1. MgCd6Se6Te in R3m, neutral Mg-on-Cd antisite (site 5 of 6), 42-atom cell: r2SCAN mean outward NN displacement Δr around the defect -0.067 Å, greatest distance moved by any host atom 0.076 Å
2. MnFe2Co3 in Cmmm, (010) surface, 8.0 Å film: HSE06 (remark: doubtful: it includes the strain energy of another functional's geometry) E_surf 2.0 J m⁻²
3. ZrPdGe (zirconium palladium germanide) in Cmc2₁: HSE06 density of electronic states g(E) within roughly 0.4 eV on either side of the Fermi level 0.215 states/eV per atom
4. CN₂Na₂ (100) in C2/m, 11.8 Å film: HSE06 E_surf 0.6 J m⁻²
5. Al₄As₃P in I4̄2m, neutral Al antisite on the P site (Al_P), 64-atom cell: SCAN+rVV10 total spin magnetic moment of the cell 1.997 μ_B, highest spin magnetic moment among all atomic sites 0.164 μ_B
6. WS₂ (tungsten sulfide) in Pmn2₁: MS-PBEl (remark: doubtful: it includes the strain energy of another functional's geometry) formation energy per atom -0.5 eV per atom; vs measured: WS2 (P63/mmc): formation enthalpy = -62 kcal/mol, or -0.896 eV/atom (298 K)
7. SrVCoP₂ (strontium vanadium cobalt phosphide) in I4̄m2, (100)-oriented surface, 5.7 Å film: PBEsol work function φ 3.6 eV
8. NOSbTh₂ in I4̄m2: PBEsol a 4.014 Å, c lattice constant 12.72 Å, D_calc 9.982 g/cc, average nearest-neighbor distance 2.568 Å, minimum interatomic distance 2.348 Å; vs measured: NOSbTh2 ((Na0.25Bi0.75)2O2Cl type, I4/mmm): density = 9.76 g/cm³ (oxygen saturated, X-ray density)
9. Hf₃RhCo₂ intermetallic in Cmmm, (100)-oriented surface, 4.5 Å film: optPBE-vdW density of electronic states g(E) within roughly 0.2 eV on either side of the Fermi level 0.833 states/eV per atom
10. Mo₃Zn₂N (molybdenum zinc nitride) in P4₁32: vdW-DF-C09 (remark: doubtful: it includes the strain energy of another functional's geometry) formation energy per atom -0.3 eV per atom
11. GeNi₄Si (100) in Pmn2₁, 5.6 Å film: HSE06 computed bandgap 0.0 eV
12. Bi₂Cu₂InO₄Se₂ in I4/mmm, Fe replacing Bi (Fe_Bi), 1 in 8: HSE06 (remark: doubtful: it includes the strain energy of another functional's geometry) ΔE_sub -0.1 eV
13. Sc₃In₅ intermetallic in Cmmm, neutral missing In atom (v_In) (site 2 of 3), 32-atom cell: vdW-DF3-opt2 density of electronic states g(E) within roughly 0.4 eV on either side of the Fermi level 0.701 states/eV per atom
14. BeGeSb₂ in I4̄2d: HSE06 (remark: doubtful: it includes the strain energy of another functional's geometry) formation energy per atom 0.0 eV per atom
15. ScIrCoIn intermetallic in F4̄3m: LDA (remark: doubtful: it includes the strain energy of another functional's geometry) formation energy per atom -0.5 eV per atom
16. Be₂Re intermetallic, thin film exposing the (101̄0) face, about 11 Å thick: MS-PBEl work function φ 4.5 eV
17. FeCo₃Pd₂ intermetallic in P3̄m1, (112̄0)-oriented surface, 7.8 Å film: HSE06 work function φ 4.4 eV
18. CoPd₃ intermetallic in R3̄m, (112̄0)-oriented surface, 4.0 Å film: SevenNet-0 (machine-learned potential) E_surf 1.7 J m⁻²
19. ErIr₂Si₂ (erbium iridium silicide) in I4/mmm, neutral missing Er atom (v_Er), 25-atom cell: HSE06 spin polarization P close to the Fermi level 0.22 %, total spin magnetic moment of the cell 12.13 μ_B, highest spin magnetic moment among all atomic sites 3.022 μ_B
20. MgO₃Si post-perovskite (110), 7.7 Å film: HSE06 ionisation energy 7.0 eV
21. Mg₂Pb₃S₄Se in R3̄m: optPBE-vdW (remark: doubtful: it includes the strain energy of another functional's geometry) formation energy per atom -1.0 eV per atom
22. VMn₂Ga intermetallic in Fm3̄m: r2SCAN (remark: doubtful) a 6.051 Å, D_calc 6.910 g/cc, average nearest-neighbor distance 2.620 Å, average distance from Mn to its 8 nearest neighbors 2.620 Å; vs measured: a = 5.905 Å (L21, 298 K)
23. MgAgSn in I4/mmm, (110) surface, 9.0 Å film: r2SCAN+SOC density of electronic states g(E) within roughly 0.2 eV on either side of the Fermi level 0.265 states/eV per atom
24. Ga₂NP in Cm, Cd replacing Ga (Cd_Ga) (site 1 of 6), 1 in 12: PET-MAD-S 1.6 (machine-learned potential) ΔE_sub 1.4 eV